Computed values

YCu3(OH)6Cl3 in P-3m1, #164; r2SCAN+U; electron occupation of the 1s subshell per hydrogen atom 0.3; hydrogen 1s band centre (filled states only, valence band top at zero) -6.04 eV; electron occupation of the 3p subshell per chlorine atom 5.7; chlorine 3p band centre (filled states only, valence band top at zero) -1.01 eV
MgZr in P-3m1, #164; r2SCAN; λ at the reflectance dip 510 nm; reflectivity at the dip wavelength 57 %